When La2CrO6 (C2/c) is calculated with r2SCAN, the gap slope with pressure is -24.3 meV/GPa, the calculated gap slope with log volume is 2.64 eV, the calculated least direct gap slope with log volume is 3.07 eV and the hydrostatic bulk modulus is 109 GPa.

When SrTiO3 (cubic perovskite, Pm-3m) is measured, the bulk modulus is 174.2 GPa (calculated from measured elastic constants). When tetragonal SrTiO$_3$ is calculated with r2SCAN, the gap slope with pressure is 17.6 meV/GPa, the calculated gap slope with log volume is -3.28 eV, the calculated least direct gap slope with log volume is -3.28 eV and the hydrostatic bulk modulus is 186 GPa.

We ran r2SCAN+rVV10 on SrSiAs$_2$ (I$\bar{4}$2d) and found that its gap slope with pressure is -45.0 meV/GPa, its calculated gap slope with log volume is 2.09 eV, its calculated least direct gap slope with log volume is 6.02 eV and its hydrostatic bulk modulus is 46.6 GPa.

When NaSbS$_2$ (C2/m) is calculated with r2SCAN, the gap slope with pressure is -104 meV/GPa, the calculated gap slope with log volume is 2.75 eV, the calculated least direct gap slope with log volume is 2.75 eV and the hydrostatic bulk modulus is 26.6 GPa.

We ran r2SCAN+rVV10 on C$_{12}$H$_{10}$Cl$_2$N$_2$Zn (P$\bar{1}$) and found that its gap slope with pressure is -178 meV/GPa, its calculated gap slope with log volume is 2.30 eV, its calculated least direct gap slope with log volume is 1.73 eV and its hydrostatic bulk modulus is 12.9 GPa.

We ran r2SCAN on Rb$_4$MgF$_6$ (R$\bar{3}$c) and found that its gap slope with pressure is 146 meV/GPa, its calculated gap slope with log volume is -4.52 eV, its calculated least direct gap slope with log volume is -4.52 eV and its hydrostatic bulk modulus is 30.9 GPa.

We ran r2SCAN+rVV10 on SrY$_2$Se$_4$ (Cmcm) and found that its gap slope with pressure is -54.2 meV/GPa, its calculated gap slope with log volume is 3.19 eV and its hydrostatic bulk modulus is 58.8 GPa.

When Cs$_2$NaCuF$_6$ (Fm$\bar{3}$m) is calculated with r2SCAN, the gap slope with pressure is 3.1 meV/GPa, the calculated gap slope with log volume is -0.13 eV, the calculated least direct gap slope with log volume is -0.17 eV, the log moment slope with log volume is 0.02 and the hydrostatic bulk modulus is 43.2 GPa.

When K2MgV2O7 (P42/mnm) is calculated with r2SCAN, the gap slope with pressure is 6.2 meV/GPa, the calculated gap slope with log volume is -0.24 eV, the calculated least direct gap slope with log volume is -0.16 eV and the hydrostatic bulk modulus is 39.0 GPa.

When potassium hexafluorobismuthate(V) (P4_2/mcm) is calculated with r2SCAN, the gap slope with pressure is 6.4 meV/GPa, the calculated gap slope with log volume is -0.13 eV, the calculated least direct gap slope with log volume is -0.13 eV and the hydrostatic bulk modulus is 20.4 GPa.

We ran r2SCAN+rVV10 on Ba2SnSe2S2 (P21/m) and found that its gap slope with pressure is -28.2 meV/GPa, its calculated gap slope with log volume is 0.92 eV, its calculated least direct gap slope with log volume is 0.92 eV and its hydrostatic bulk modulus is 32.5 GPa.

When La$_2$MgCrO$_6$ (P$\bar{1}$) is calculated with r2SCAN+U, the gap slope with pressure is -3.5 meV/GPa, the calculated gap slope with log volume is 0.58 eV, the calculated least direct gap slope with log volume is 0.58 eV, the log moment slope with log volume is 0.33 and the hydrostatic bulk modulus is 164 GPa.